Computed values

Crystal, Symmetry, Case, Functional, Typical dNN(Co–Co) [Å], Typical separation of Co from its nearest Si neighbour [Å], Typical dNN(Si–Si) [Å]
CoSi, "P213, #198", "random distribution of cobalt vacancies, Co-site fraction 6%, overall site fraction 3.1/100", DFT (PBEsol), 2.68, 2.29, 2.69